Calculated properties

An O atom (bonded to 1 In and 3 Zn; 3.41 Å from the defect) at interstitial H (charge +1; as a hydroxyl; nearest metals Zn at 2.3 Å, Zn at 2.6 Å, Zn at 2.7 Å, In at 2.8 Å and In at 2.8 Å) in a-InGaZnO (In:Ga:Zn = 4:2:3) was studied in LAK on r2SCAN geometries (remark: such values missed their lab check; a learned potential made the glass), where its ¹⁷O quadrupole coupling constant (C_Q) equals 2.76 MHz.
Within r2SCAN+rVV10, a vacuum-separated HfO2 (112) slab containing 8 cation planes and constructed from the tetragonal structure (space group P42/nmc) (3 O removed from each face of the 36 Å² slab cell with 2 F added for each one, indexed using cell edges of 3.6, 3.6 and 5.2 Å) (remark: not checked against measurements; the film left that phase as it relaxed, and what it became depends on the search) is found to have an area-normalized excess energy ΔE/2A (average of both faces, relative to the crystal and free HF and H2O at 0 K) of -1.183 J/m^2, an energy above the monoclinic bulk (space group P21/c), with HF and H2O referenced to the free molecules at 0 K of -208.0 meV per cation, a reaction energy ΔE_r of the pristine film with HF, releasing H2O, per O replaced by 2 F (negative if favourable) of -2.475 eV and an absolute electrostatic potential energy difference between the vacuum regions on either side of the slab of 0.01 eV.
Within r2SCAN, a Si dangling bond (backed by two N and one O) with added NH2 near the interface of Si4O5N2 on Si(001) (at a depth of 1.9 Å in amorphous Si4O5N2 from interface 1) (remark: one site in one model; the site was built around H, so may be tight; a lower structure may be missing; not checked against measurements) is found to have a passivation reaction energy (negative if exothermic) exchanging atoms with N2 molecules and H2 molecules (Fermi level at mid-gap of Si) of -2.81 eV and an energy change on passivation by NH3, giving off 1/2 H2, with the Fermi level at the centre of the silicon band gap (negative if energy is released) of -1.82 eV.
Ge-doped t-Hf0.5Zr0.5O2 (P42/nmc, 6.25% Ge on cation sites) (epitaxially strained to the (111) plane of the polar phase at +2% biaxial strain, in its own lowest-energy orientation, single Hf15Zr15Ge2O64 SQS) was studied in r2SCAN+rVV10 (remark: the tetragonal cell is distorted, and is tetragonal only on average), where its effective coordination number (ECN) of O equals 3.0 and its d_mean(O), bond length equals 2.095 angstrom.
the aqueous conversion of [Cu(HS)(H2O)4]⁺ (square pyramidal, doublet) to [Cu(HS)(H2O)3]⁺ (square planar, doublet) (balanced by liquid water; ligand, in any protonation state: sulfide) was studied in PBE0-D3(BJ)/SMD//B3LYP-D4 with no outer waters (remark: not checked against measurements), where its standard Gibbs energy change at 25 °C equals 6.8 kJ/mol.
Within HSE06-D3(BJ)//r2SCAN+rVV10, the reaction N-H* + Hf(OtBu)4 → N-Hf(OtBu)3* + tBuOH (Hf(OtBu)4 = tetrakis(tert-butoxo)hafnium) at a full inhibitor layer of acetylacetone (enol) (bound by Hacac + NH2* → C5H7O2* + NH3; 3.4 per nm²), less one molecule per cell, on a-Si3N4 with an areal density of 4.3 per nm² for NH2 and 4.3 per nm² for NH (surface cell area 1.16 nm²) (remark: not checked against measurements; a higher saddle may lie on the way; its edge-sharing tetrahedra may be unusually reactive; one patch of a glass that a learned potential made; the slab has a lower form) is found to have a saddle-point energy relative to the isolated reactants of 2.92 eV and a ΔE_TS, inhibited minus uninhibited surface, each at its best site of 3.94 eV.
Within r2SCAN ΔSCF, an In atom (neighbours O at 2.05, 2.07, 2.15, 2.21 and 2.33 Å; nearest metal In at 3.16 Å; 2.75 Å from the defect) at interstitial H (charge +1; as a hydroxyl; nearest metals Ga at 2.5 Å, Zn at 2.6 Å, In at 2.7 Å, Zn at 2.8 Å and In at 3.0 Å) in a-InGaZnO (In:Ga:Zn = 2:1:1) (remark: not checked against measurements; a learned potential made the glass; includes a lasting rearrangement of the glass; without the cell's charged background, about 0.2 eV higher per unit of positive charge) is found to have an E_B(In 3d) − ⟨E_B(In 3d, defect-free film)⟩ of 0.35 eV.
LaOs2Si2 (I4/mmm) was studied in r2SCAN (remark: not checked against measurements), where its squared Drude plasma frequency (ħω_p)² along a equals 11.8 eV² and its c-axis Drude plasma energy squared equals 29.8 eV².
wz-AlN with a cation-site Y concentration of 8.33% ((0001) film, ε_xx = ε_yy = -3%, single SQS cell (Al44Y4N48)) was studied in r2SCAN+rVV10, where its mean Bader charge on Al atoms equals 2.50 e, its mean Bader charge on Y atoms equals 1.95 e and its mean Bader charge on N atoms equals -2.45 e.
Within r2SCAN, an O atom (bonded to 3 In and 1 Ga; 2.88 Å from the defect) at interstitial H (charge +1; as a hydroxyl; nearest metals In at 2.4 Å, Ga at 2.7 Å, In at 2.7 Å, In at 2.8 Å and In at 2.9 Å) in amorphous oxide of In and Ga in the atomic ratio 3:1 (remark: such values missed their lab check; a learned potential made the glass) is found to have a ¹⁷O quadrupole coupling constant (C_Q) of 1.56 MHz and a η (EFG) of 0.82.
SiCl2F* → SiCl2* + F* on the Si-terminated C54-TiSi2(111) surface was studied in optB88-vdW//rev-vdW-DF2 (remark: not checked against measurements), where its surface reaction energy ΔE, each adsorbate in its own cell equals 0.35 eV.
Within r2SCAN+rVV10, a gain peak (mostly the bend of OH bonded to Si) in the infrared difference spectrum (after less before, reacting groups only, field normal to the surface, 20 cm-1 line width) of the step O-H* + Si(nPr)(OMe)3 → O-Si(nPr)(OMe)2* + MeOH on a-SiO2 (4.1 OH/nm²) (1.5 nm² surface cell) (remark: not checked against measurements; one small patch, and a learned potential made the glass; the product may have lower forms) is found to have an IR intensity gain per cell, expressed as a single line of equal peak height of 39 km/mol.
Within LAK on r2SCAN geometries, an In atom (bonded to 6 O at 2.10 to 2.28 Å) in amorphous In-Ga oxide (In:Ga = 1:1) (defect-free, quenched sample 1) (remark: such values missed their lab check, which had only other elements; a learned potential made the glass) is found to have a QCC C_Q for In-115 of 103 MHz.
the gas-phase electron-impact dissociative ionization HfF4(C2H4) + e⁻ → C2H4⁺ + HfF4 + 2e⁻ was studied in B2GP-PLYP-D3(BJ)//ωB97X-D3(BJ) (remark: not checked against measurements), where its thermochemical reaction threshold ΔE(0 K) equals 10.66 eV.
Within r2SCAN+rVV10, the reaction SiH2Cl2(g) → SiH2Cl* + Cl* (dissociative adsorption; SiH2Cl goes to the As atom and Cl to the Si atom) at the two atoms of one dimer (bare Si and bare As) on hydrogen-passivated (2×1) reconstruction of the silicon (001) surface, outside the reaction site (2.36 nm² supercell) (remark: this method missed its lab check on barriers; a barrierless path may exist; a lower path may exist) is found to have an energy barrier measured from the adsorbed state of 0.66 eV, an energy of the transition state above the separated reactants of 0.35 eV, a reverse activation barrier E_a(rev) of 0.71 eV and an overall barrier height, largest energy difference between any state and a later, higher one of 0.66 eV.
interstitial nickel within the layer of free-standing single-layer 2H-MoSe2 was studied in r2SCAN+rVV10 (remark: the same atoms are lower as another defect; not checked against measurements), where its binding energy of the free neutral atom to the sheet (positive if bound) equals 2.52 eV.
An O atom (bonded to 2 In and 1 Ga at 1.80 to 2.12 Å) (the higher in coupling of 2 such) in a-InGaZnO (In:Ga:Zn = 2:2:1) (pristine structure from quench run 2) was studied in r2SCAN (remark: such values missed their lab check; a learned potential made the glass), where its ¹⁷O quadrupole coupling constant (C_Q) equals 4.32 MHz and its η (EFG) equals 0.70.
Within r2SCAN-D4//ωB97X-D3(BJ), the SiOCl + Br channel of gas-phase SiOClBr dissociation (remark: not checked against measurements) is found to have a bond dissociation energy D_0 of 3.56 eV.
Within HSE06 ΔSCF on r2SCAN+rVV10 geometries, an O atom (bonded to O of the surface; accepting 2 H bonds from O) of adsorbed atomic O on hydroxyl-covered (0001) face of alpha-Al2O3 bearing 15.3 bridged OH groups per square nanometre (surface concentration Γ = 0.73 nm⁻²) (remark: less sure, as electrons probably drifted into a level that the hole pulls down) is found to have an O 1s binding energy (referenced to the vacuum level of the adsorbate-free surface, calibrated to one measured line) of 535.29 eV and an O 1s chemical shift referenced to the substrate's own O 1s line of 1.14 eV.
The reaction AsH2C(CH3)3(g) → AsHC(CH3)3* + H* (dissociative adsorption) at the two atoms of one dimer (bare Ge and bare Ge) on hydrogen-passivated (2×1) reconstruction of the germanium (001) surface, outside the reaction site (2.56 nm² supercell) was studied in r2SCAN+rVV10 (remark: this method missed its lab check on barriers), where its energy barrier measured from the adsorbed state equals 0.61 eV, its energy of the transition state above the separated reactants equals -0.60 eV and its reverse activation barrier E_a(rev) equals 1.49 eV.
Within PBE0-D3(BJ)//ωB97X-D3(BJ), gaseous CHF2OCH3 (name: difluoromethyl methyl ether) (remark: not checked against measurements; the ion is at best metastable) is found to have an adiabatic electron affinity for forming the anion as weakly bound fragments of -0.03 eV and a vertical detachment energy of the anion (weakly bound fragments) of 4.22 eV.
Within r2SCAN, an O atom (bonded to 1 In and 2 Ga; 3.06 Å from the defect) at an O vacancy holding two H (charge +2; as one H on metal and a hydroxyl; the missing O was bonded to 2 In, 1 Ga and 1 Zn; nearest metals Ga at 1.9 Å, Zn at 2.4 Å, In at 2.7 Å, In at 3.0 Å and In at 3.7 Å) in a-InGaZnO (In:Ga:Zn = 3:2:1) (remark: such values missed their lab check; a learned potential made the glass; the sign means little, as η is near 1) is found to have a ¹⁷O quadrupole coupling constant (C_Q) of 4.78 MHz and a η (EFG) of 0.91.
The reaction La* + THF(g) → La(THF)* at a top La atom (originally bonded to 8 Cl) on LaCl3(10-10) facet (1.96 nm² supercell) was studied in r2SCAN+rVV10 (remark: not checked against measurements), where its reaction energy of the ligand's uptake equals -1.25 eV.
A Ga atom (neighbours O at 1.78, 1.82 and 1.84 Å; nearest metal Ga at 2.62 Å; 5.09 Å from the defect) at an O vacancy (charge +1; the missing O was bonded to 1 Ga and 3 Zn; nearest metals Zn at 2.1 Å, Zn at 2.2 Å, Zn at 2.5 Å, Ga at 2.5 Å and Ga at 3.1 Å) in a-InGaZnO (In:Ga:Zn = 1:3:6) was studied in r2SCAN (remark: not checked against measurements; a learned potential made the glass; this method's Ga and In couplings were 30 to 70% too small in two measured radicals; the isotropic part lacks core polarization; this form is never the stable one in HSE06), where its ⁶⁹Ga isotropic hyperfine coupling constant equals 655 MHz, its principal hyperfine parameter A_ii(⁶⁹Ga), smallest by absolute value equals 590 MHz, its ⁶⁹Ga hyperfine tensor eigenvalue of second-largest magnitude equals 595 MHz and its principal ⁶⁹Ga HFCC (largest in magnitude) equals 780 MHz.
the breaking of the Ge-Sn bond in a cluster model of GeSn, GeF3-SnH3, on reaction with F⁻ in the aqueous phase (with 3 extra explicit water molecules and 1 M etchant, via an associative route) was studied in LC-ωPBE-D3(BJ)/SMD//B3LYP-D4 (remark: this method missed its lab check; no saddle was found, so a constrained structure stands in for it; in ωB97M-V/SMD it lies below a neighboring minimum, so is no barrier from that side), where its ΔG‡(TS1) vs. separated reactants (Ge–F formation, 25 °C) equals 36.8 kJ/mol.
the isolated neutral He–Te diatomic system (lowest electronic state located, positive if the negative end points away from Te) was studied in scalar-relativistic r2SCAN, where its electric dipole moment at an internuclear distance of 0.8 Å equals -1.47 D, its electric dipole moment at an internuclear distance of 0.9 Å equals -1.40 D, its electric dipole moment at an internuclear distance of 1 Å equals -1.33 D, its electric dipole moment at an internuclear distance of 1.1 Å equals -1.26 D, its electric dipole moment at an internuclear distance of 1.2 Å equals -1.20 D and its electric dipole moment at an internuclear distance of 1.3 Å equals -1.14 D.
Within ωB97X-D3(BJ), the gas-phase abstraction Pt(MeCp)(CH3)3 + H → Pt(MeCp)(CH2)(CH3)2 + H2 is found to have a length of the reacting C–H bond in the first reactant of 1.10 angstrom, a Mayer bond order of the reacting C-H bond in the first reactant of 0.96, a Pt partial charge in the first reactant (Hirshfeld scheme) of 0.49 e and a Hirshfeld charge of the reaction-site C atom in the first reactant of -0.22 e.
the reaction SiHOC(CF3)(CHC(CF3)(O))* → SiOC(CF3)(CHC(CF3)(O))* + H* on Ir(111) was studied in RPBE//rev-vdW-DF2, where its activation barrier relative to the adsorbed reactant equals 0.28 eV.
Within r2SCAN ΔSCF on r2SCAN+rVV10 geometries, a surface Ru atom (bonded to 9 Ru, and to F of the adsorbate; 1.2 Å below the adsorbate-free surface's top heavy atom; one of 2 alike) beside intact adsorbed MoF6 on (2×2)-O_hcp/Ru(0001) at θ_O = 0.25 (surface concentration Γ = 0.99 nm⁻²) (remark: its lab check passed, but had no case like this; partly dissociated, with a bond stretched by over 18%) is found to have a BE(Ru 3d5/2) relative to the Fermi edge with single-line experimental calibration of 279.71 eV, a Ru 3d5/2 chemical shift referenced to the substrate's own Ru 3d5/2 line of -0.28 eV, a Ru 3d5/2 initial-state shift vs. the substrate line of -0.21 eV and a screening component of the substrate-referenced ruthenium 3d5/2 binding-energy shift of -0.07 eV.
Within r2SCAN+rVV10, o-Hf0.5Zr0.5O2 (Pca2₁, polar) ((001) film, ε_xx = ε_yy = +3%, single SQS cell (Hf16Zr16O64)) is found to have a cell volume normalized per cation site of 34.97 Å^3, an average polar anion displacement relative to the fluorite structure of 0.245 angstrom and an average in-plane stress (positive = tensile, negative = compressive) of 11.6 GPa.
the reaction CHOH* → CH* + OH* on Al-terminated γ-TiAl(110) was studied in harmonic transition-state theory on optB88-vdW//rev-vdW-DF2 (remark: the same calculation in rev-vdW-DF2 missed its lab check on barriers), where its log10(k_f/s⁻¹) at 200 °C equals 13.0, its log10(k_f/s⁻¹) at 300 °C equals 13.0, its log10(k_f/s⁻¹) at 400 °C equals 13.0 and its lg(k_rev/s⁻¹) at 300 °C, site-normalised, unit coverages equals -6.8.
An arsenic interstitial in 4H-SiC (optimal growth conditions for doping, As at 0 eV on a chemical-potential scale where the pure element is 0) was studied in r2SCAN with HSE06 band edges (remark: a lower state may be missing; the guest may have taken a host atom's site; an unsure finite-size correction; not checked against measurements), where its formation energy E_f of the defect with charge +5 for a Fermi level at the top of the valence band equals 4.24 eV.